Simulation summary

harmonic transition-state theory on RPBE//rev-vdW-DF2 run on Pt(PF3)* → Pt* + PF3* on the Si-terminated PtSi(011) surface (b < a < c setting) with 10.1 Si nm⁻² preadsorbed, slab cell with a surface area of 1.58 nm² (remark: the saddle has no imaginary mode on a rigid slab) finished: log10 of the forward rate constant in s⁻¹ (200 °C) = -0.1, log10 of the forward rate constant in s⁻¹ (300 °C) = 2.3, log10 of the forward rate constant in s⁻¹ (400 °C) = 4.0
PBEsol ΔSCF on r2SCAN+rVV10 geometries run on clean m-HfO2(-111), surface Hf atom (bonded to 6 O, and to N of the adsorbate; 1.1 Å below the adsorbate-free surface's top heavy atom) beside intact adsorbed NF3, coverage = 0.76/nm2 (remark: its lab check passed, but had no case like this; its calibration, in a metal, may not carry over; at best metastable, as a reacted form is lower; less sure for a transition metal in a compound) finished: core-level Hf 4f7/2 binding energy (from the vacuum level of the adsorbate-free surface, calibrated to one measured line) = 21.48 eV
HSE06 on r2SCAN geometries run on amorphous In-Ga-Zn oxide (In:Ga:Zn = 1:3:6), O atom (bonded to 2 Ga and 1 Zn at 1.84 to 2.04 Å), defect-free, quenched sample 6 (remark: such values missed their lab check; a learned potential made the glass) finished: quadrupole coupling C_Q of ¹⁷O = 4.87 MHz
rev-vdW-DF2//r2SCAN+rVV10 run on CuBr (110) surface, reaction Cu(CO)* + CO(g) → Cu(CO)2* at a top Cu atom (originally bonded to 3 Br), 1.78 nm² slab cell (remark: not checked against measurements; a state may be metastable; the whole slab distorted, so it may not be the real surface) finished: reaction energy of the ligand's uptake = -0.72 eV
DFT-LDA run on tetragonal (P42/nmc) ZrO2 with Y on 12.5% of the cation sites and compensating vacancies on 3.12% of the O sites, clamped to the polar phase's (001) plane at 0% biaxial strain, in its own lowest orientation, one quasi-random Zr28Y4O62 cell (remark: not checked against measurements) finished: mean optical permittivity = 5.37
TASK on r2SCAN geometries run on α-Ga2O3 (R-3c) doped with Zr on 3.12% of the Ga sites (1.3×10²¹ cm⁻³), periodic dopants in the neutral charge state, lattice vectors of the r2SCAN-relaxed undoped host, spin-orbit effects omitted (remark: the same calculation in HSE06 missed its lab check) finished: computed change in the band gap on doping (between the host-like band edges) = 0.109 eV
DFT (PBEsol) run on β-Si3N4(0001) functionalized with NH2 at 6.0/nm² and NH at 6.0/nm², band of the Si-N stretch of NH2 bonded to Si (mixed with the Si-N stretch of NH2 bonded to Hf and Si; 2 modes per cell) at the reacting site before the step N-HfCl2(NH2)* + NH3 → N-HfCl(NH2)2* + HCl (earlier: HfCl4 binds at N-H and loses Cl as HCl, then NH3 replaces the grafted group's Cl with NH2, releasing HCl), 1.5 nm² per periodic cell (remark: such values missed their lab check in r2SCAN+rVV10; less sure, as it couples to atoms that were held) finished: harmonic wavenumber (intensity-weighted mean) = 799 cm-1
binary-encounter-Bethe (BEB) theory on Hartree-Fock orbitals with an ωB97M-V threshold run on gaseous SbMe2(SMe), name: (methanethiolato)dimethylantimony (remark: this method missed its lab check) finished: peak total electron-impact ionization cross section = 17.4 Å²
r2SCAN meta-GGA run on In-Zn-O in the amorphous phase (In:Zn at. ratio 1:3), O atom (bonded to 4 Zn; 2.75 Å from the defect) at an O vacancy holding one H (charge -1; as H on metal; the missing O was bonded to 1 In and 3 Zn; nearest metals Zn at 1.9 Å, Zn at 2.0 Å, Zn at 2.1 Å, In at 2.2 Å and Zn at 3.1 Å) (remark: such values missed their lab check; a learned potential made the glass; it may ionize in a larger cell; metals trap two of the electrons, and in HSE06 such forms are almost never as stable as charge +1) finished: quadrupole coupling C_Q of ¹⁷O = -1.78 MHz, field-gradient asymmetry η = 0.41
HSE06-D3(BJ)//r2SCAN+rVV10 run on fluorinated monoclinic ZrO2(-111) surface at a F coverage of 18.0 nm⁻², ligand transfer F* + AlCl(CH3)2 → Cl* + AlF(CH3)2, which hands Cl to a top Zr atom (originally bonded to 5 F and 3 O; already with 1 Cl in place of as many F), 1.33 nm² slab cell (remark: not checked against measurements; the ligand ends on another atom; the starting surface has a lower form; the surface is metastable, as it has a lower form) finished: reaction energy (from the most strongly bound state found to the separated products) = 2.01 eV
DFT (PBEsol) run on Cu substituting for W at the coincidence interface of tetragonal WSi2(110) with N-terminated TiN(111), one solute atom per 0.71 nm², matched at 4:9 surface cells, rotated by 0.2°, TiN strained by 1.2% and 0.4% (remark: the same calculation in r2SCAN missed its lab check; an idealized interface, with no sites tried inside the TiN; the fracture surfaces are metastable) finished: Rice-Wang change in the work of separation per solute atom (negative if embrittling) (solute on the TiN fracture surface) = -1.86 eV
harmonic transition-state theory on rev-vdW-DF2 run on elementary step WCl6* → WCl5* + Cl* on the Si termination of tetragonal WSi2(112) at 18.5 nm⁻² W precoverage, slab cell with a surface area of 1.24 nm² (remark: this method missed its lab check on clean surfaces' barriers; the layer is metastable; only an estimate, as no saddle converged) finished: log10 of the reaction probability per collision from the gas (300 °C) = 0.0
DD-PBE0 on r2SCAN geometries run on a-SiOₓ with x = 1.5 and one extra Ir atom, total charge 0, sample mean over the set of cells (remark: not checked against measurements; the glass is a bond-switching model; may be too low, as a lower state was found) finished: barrier to migrate 10 Å from its lowest site = 3.84 eV
r2SCAN meta-GGA run on indium at the Σ7 (321)[-111] symmetric tilt grain boundary in fcc copper, solute on the Cu site 0.5 Å away from the interface plane, boundary area of 0.96 nm² per solute atom (remark: this method missed its lab check) finished: segregation energy from a substitutional site in bulk Cu (negative if bound) = -0.51 eV
r2SCAN+rVV10 run on individual Hf atom on an uncovered TiC(100) substrate finished: distance to the nearest C atom (at its lowest site) = 2.12 Å, height above the clean surface's outermost atom (at its lowest site) = 1.85 Å, Bader charge (at its lowest site) = 1.15 e, magnitude of its Hirshfeld spin moment (at its lowest site) = 0.91 μB
r2SCAN+rVV10 run on fivefold-coordinated site on ScF3(100), ligand transfer F* + BCl3 → Cl* + BFCl2, which hands Cl to a top Sc atom (originally bonded to 5 F; already with 2 Cl in place of as many F), 1.62 nm² slab cell (remark: this method missed its lab check on barriers; a higher saddle may lie on the way; other bonds change too; the saddle covers only a later part of the step) finished: activation barrier (from the adsorbed state) = 0.25 eV, transition-state energy (relative to the separated reactants) = -1.06 eV, overall barrier (largest rise from any state to a later one, desorption included) = 1.32 eV